First-principles data

crystal & symmetry & case & method & remark & result \\
\hline
rhombohedral ScRhF$_{6}$ & R$\bar{3}$ & F vacancy, optimal growth conditions for forming the defect & r2SCAN with HSE06 band edges & - & formation energy (E$_{F}$ = E$_{g}$/2) 1.99 eV \\
tetragonal BaAl$_{4}$Sb$_{2}$O$_{12}$(101) surface & I4/m & top layer Al, then 2 O, from the bulk band edges & HSE06 & - & electron affinity (EA) 1.65 eV \\
triclinic Cs$_{3}$LiTi$_{7}$O$_{16}$ & P1 & Ce-on-Li substitution & r2SCAN with HSE06 band edges & further charges may be stable & ε(3+/2+) − E$_{v}$ 3.00 eV; E$_{c}$ − ε(3+/2+) 1.55 eV; ε(2+/+) − E$_{v}$ 4.38 eV; E$_{c}$ − ε(2+/+) 0.18 eV \\
rhombohedral RbTbSe$_{2}$(10$\bar{1}$4) surface & R$\bar{3}$m & top layer Se, then RbTb, from the bulk band edges & HSE06 & 4f levels left out & electron affinity (EA) 2.37 eV \\
InGaZnO4 & P2/m & vacancy of In next to a vacancy of O, an ordered alloy & HSE06 & - & ε(0/-) − E$_{v}$ 1.08 eV; E$_{c}$ − ε(0/-) 1.90 eV \\
monoclinic RbGaCr$_{2}$O$_{8}$ & C2/m & Rb vacancy & r2SCAN with HSE06 band edges & - & ε(2+/+) − E$_{v}$ 0.27 eV; E$_{c}$ − ε(2+/+) 3.49 eV; ε(0/-) − E$_{v}$ 1.09 eV; E$_{c}$ − ε(0/-) 2.67 eV \\
LaMo2SbO9 & C2/c & (10-1) surface, ending in Sb over half a plane of O, O, O, Mo, half a plane of O and MoO & r2SCAN & - & surface energy σ 0.38 J m-2 \\
rhombohedral Cd$_{4}$Te$_{3}$Se & R3m & Te-on-Cd antisite, site 3a: 0 0 0.74 & r2SCAN+rVV10 with HSE06 band edges & - & ε(2+/+) − E$_{v}$ 0.07 eV; E$_{c}$ − ε(2+/+) 1.12 eV; ε(+/0) − E$_{v}$ 0.36 eV; E$_{c}$ − ε(+/0) 0.83 eV; ε(0/-) − E$_{v}$ 0.99 eV; E$_{c}$ − ε(0/-) 0.20 eV \\
(H3O)CdCl3 & Pnma & (101) surface, ending in Cl over 2 Cl, from the bulk band edges & HSE06 & - & electron affinity (EA) 3.47 eV \\
monoclinic LiBS$_{2}$O$_{8}$(001) surface & Pc & top layer half a layer of O, then O, half a layer of O and S, from the bulk band edges & HSE06 & - & VBM depth below vacuum 10.90 eV \\
hexagonal Ta$_{6}$O$_{13}$(TeO$_{3}$)$_{2}$ & P6$_{3}$/m & Ta-on-Te antisite & r2SCAN+rVV10 with HSE06 band edges & further charges may be stable & number of unpaired electrons in the +1 charge state 0.00; number of unpaired electrons in the 0 charge state 1 \\
rock-salt ScS & Fm-3m & - & r2SCAN & - & minimum scandium–sulfur bond distance d$_{min}$ 2.60 angstrom \\
hexagonal boron nitride & - & Mg-on-B substitution paired with a Mg-on-B substitution & r2SCAN & Mg_B–Mg_B can rearrange into a lower defect & ε(0/2-) − E$_{v}$ 2.46 eV \\
cubic V$_{8}$C$_{7}$ & P4$_{3}$32 & dilute O-on-C substitution & r2SCAN & with a chemical potential of 0.0 eV for the replaced atom & dissolution energy from the elemental solute -2.42 eV \\
stannite CuZn2InS4 & I-42m & (101) surface, ending in half a plane of Cu over S & r2SCAN & - & isotropic surface stress f (tensile positive) -0.3 N/m \\
monoclinic Zr$_{2}$SeS$_{3}$ & C2/m & Nb-on-Zr substitution, site multiplicity 4, Wyckoff letter i, coordinates 0.25, 0, 0.12 & r2SCAN+rVV10 with HSE06 band edges & - & zero-phonon line (ZPL) for hole capture at q = 0 0.92 eV; reorganization energy for hole capture by the q = 0 defect 0.28 eV; average phonon energy for hole capture in charge state 0 29 meV; Huang–Rhys factor (lower bound) for hole capture in the 0 charge state 9.5; ΔE$_{b}$ (classical, nonradiative hole capture, q = 0) 0.38 eV; photoluminescence peak energy for radiative recombination of a valence-band hole with the defect in charge state 0 0.64 eV \\
rhombohedral Ge$_{4}$Te$_{3}$Se(10$\bar{1}$4) surface & R3m & top layer half a layer of Te, then 2 Ge and, on the other side, top layer half a layer of Te, then Se & r2SCAN+rVV10 & - & surface energy γ̄ (mean of top and bottom surfaces) 0.38 J m-2; mean direction-averaged surface stress (tensile positive) 0.3 N/m \\
orthorhombic Mg$_{3}$WN$_{4}$ & Pmn2$_{1}$ & Pr-on-Mg substitution, site 2a: 0 0.16 0 & r2SCAN with HSE06 band edges & - & number of unpaired electrons outside 4f shells in charge state +1 0.00; number of unpaired electrons outside 4f shells in charge state 0 1; number of unpaired electrons outside 4f shells in charge state -1 0.00 \\
cubic Ca$_{3}$AsCl$_{3}$ & Pm$\bar{3}$m & La-on-Ca substitution & r2SCAN+rVV10 with HSE06 band edges & further charges may be stable & number of unpaired electrons in the +1 charge state 0.00; number of unpaired electrons in the 0 charge state 1 \\
wolframite-type scandium tantalate & - & Ta-on-Sc antisite & r2SCAN with HSE06 band edges & - & number of unpaired electrons in the +2 charge state 0.00; number of unpaired electrons in the +1 charge state 1; number of unpaired electrons in the 0 charge state 2; number of unpaired electrons in the -1 charge state 3; number of unpaired electrons in the -2 charge state 0.00 \\
HgCd5O6 & C2/m & neutral Hg vacancy, Hg-rich & r2SCAN & - & unrelaxed formation energy E$_{f}$ 3.11 eV \\
Heusler Pd2HfSn & Fm-3m & (111) surface, ending in half a plane of Sn over Pd & r2SCAN & - & electron work function 4.76 eV \\
tetragonal KV$_{4}$O$_{8}$(001) surface & I4/m & top layer KV$_{4}$O$_{8}$, then KV$_{4}$O$_{8}$ & r2SCAN & - & site-projected magnetic moment of the outermost V atoms 0.31 μB \\
monoclinic CuMg$_{4}$O$_{5}$(010) surface & C2/m & top layer CuMg$_{4}$O$_{5}$, then CuMg$_{4}$O$_{5}$, from the bulk band edges & r2SCAN & - & electron affinity (EA) 2.98 eV \\
bixbyite In2O3 & Ia-3 & Sn on In's site next to interstitial F & HSE06 & - & spin magnetic moment in the 0 charge state 0 μB \\
CoC4N2H4Cl2 & Cmmm & (010) surface, ending in 2 H over Cl, from the bulk band edges & HSE06 & - & VBM depth below vacuum 6.62 eV \\
tetragonal yttrium molybdate & P$\bar{4}$2$_{1}$m & Y self-interstitial & DD-RSH-CAM & - & ε(3+/2+) − E$_{v}$ 4.44 eV; E$_{c}$ − ε(3+/2+) 2.61 eV; ε(2+/+) − E$_{v}$ 5.08 eV; E$_{c}$ − ε(2+/+) 1.97 eV; ε(+/0) − E$_{v}$ 5.34 eV; E$_{c}$ − ε(+/0) 1.71 eV \\
monoclinic ScWN$_{3}$ & P2$_{1}$/m & C-on-N substitution, 2e site (0.63, 0.25, 0.11), in equilibrium with the decomposition products of the host & r2SCAN with HSE06 band edges & further charges may be stable & E$_{form}$ at the VBM (q = +3) 2.11 eV; E$_{form}$ at the VBM (q = +2) 2.45 eV; E$_{form}$ at the VBM (q = +1) 3.16 eV; E$_{form}$ at the VBM (q = 0) 3.84 eV; E$_{form}$ at the VBM (q = -1) 4.83 eV \\
β-silicon nitride & - & N vacancy paired with a B-on-Si substitution & HSE06 & B_Si–v_N(-4) can rearrange into a lower defect; the host may rearrange around B_Si–v_N(-4); B_Si–v_N(-4) may not be converged & spin magnetic moment in the -4 charge state 0 μB \\
monoclinic PdSe$_{2}$O$_{5}$(310) surface & C2/c & top layer Se (out of SeO$_{2}$), then 2 O, O, 2 O (out of SeO$_{2}$) and Pd$_{2}$Se$_{2}$, from the bulk band edges & HSE06 & - & VBM depth below vacuum 6.39 eV \\
Fe5Al6 & Immm & neutral Al vacancy, site 8l at 0 0.28 0.16, Al-rich & r2SCAN & ends as Fe on Al's site beside a vacancy of Fe & unrelaxed formation energy E$_{f}$ 2.49 eV; total moment difference (final − initial) 1.4 μB \\
cubic rubidium dodecahydro-closo-dodecaborate(111) surface & Fm$\bar{3}$ & top layer 3 H, then Rb & r2SCAN & - & surface energy σ 0.08 J m-2 \\